Simulation summary

Q: What does GGA-PBEsol give for CaBaSeTe (P2$_{1}$/m)?
A: The hole mass (harmonic mean over directions) is 0.375 m_e.

Q: What does GGA-PBEsol give for ordered InBr$_{0.5}$Cl$_{0.5}$ (P4/mmm) ((1+1) SL)?
A: The hole mass (harmonic mean over directions) is 0.222 m_e, the shear modulus (Hill average) is 5.76 GPa, the Young's modulus (Hill average) is 15.90 GPa and the Poisson's ratio (Hill average) is 0.379.

Task: estimate the r²SCAN result for LaCN2Cl (P21/m) (remark: doubtful).
Answer: hole mass (harmonic mean over directions) 3.681 m_e

Q: What does HSE give for SiGeS4 (I-4) (1 + 1 superlattice) (remark: doubtful)?
A: The hole mass (harmonic mean over directions) is 1.220 m_e.

Q: What does HSE give for MgGeSbAs (I212121) (3 + 3 superlattice)?
A: The hole mass (harmonic mean over directions) is 0.187 m_e.

Q: What does LDA give for CdZn5Se6 (R3)?
A: The hole mass (harmonic mean over directions) is 0.236 m_e.

Task: estimate the r²SCAN result for AuKRbP (Ama2) (remark: doubtful: two programs disagree under PBEsol).
Answer: hole mass (harmonic mean over directions) 1.721 m_e

Q: What does MVS give for VNbIn$_{2}$O$_{8}$ (C2/m) ((2+2) SL)?
A: The hole mass (harmonic mean over directions) is 1.776 m_e.

Task: estimate the GGA-PBEsol result for MgCaPN$_{3}$ (Cm) ((1+1) SL) (remark: doubtful).
Answer: hole mass (harmonic mean over directions) 2.783 m_e

Task: estimate the r2SCAN+D3(BJ) result for BaHOBr (P6$_{3}$mc) (remark: doubtful).
Answer: hole mass (harmonic mean over directions) 1.997 m_e

Q: What does mBJ give for BiHgSrNa (F-43m)?
A: The hole mass (harmonic mean over directions) is 0.267 m_e.

Q: What does GGA-PBEsol give for alpha-GaCuO$_{2}$ (remark: doubtful)?
A: The hole mass (harmonic mean over directions) is 1.431 m_e.

Q: What does GGA-PBEsol give for GeSi3 (I-42d)?
A: The hole mass (harmonic mean over directions) is 0.187 m_e.

Task: estimate the GGA-PBEsol result for IrCoNb$_{2}$Si$_{2}$ (P-4m2) ((1+1) SL).
Answer: hole mass (harmonic mean over directions) 0.293 m_e, shear modulus (Hill average) 99.05 GPa, Young's modulus (Hill average) 257.3 GPa, Poisson's ratio (Hill average) 0.299, longitudinal speed of sound in a polycrystal 6.310 km/s and transverse speed of sound in a polycrystal 3.380 km/s

Q: What does r2SCAN+rVV10 give for SnS (P21/m)?
A: The hole mass (harmonic mean over directions) is 0.161 m_e.
Experiment gives SnS (orthorhombic, Pnma) a hole mass of 0.95 m_e (density-of-states).

Task: estimate the GGA-PBEsol result for AlScAg$_{2}$O$_{4}$ (P2/m) ((1+1) SL).
Answer: hole mass (harmonic mean over directions) 0.851 m_e, shear modulus (Hill average) 50.12 GPa, Young's modulus (Hill average) 135.4 GPa, Poisson's ratio (Hill average) 0.350, longitudinal speed of sound in a polycrystal 6.035 km/s and transverse speed of sound in a polycrystal 2.895 km/s